We ran PBEsol on a neutral vacant Al site (Va$_{\mathrm{Al}}$) in trigonal Zr$_3$W$_3$Al$_2$C$_4$ (P$\bar{3}$m1, #164) (48-atom simulation cell, with respect to the elemental phases) and found that its defect formation energy is 3.0 eV.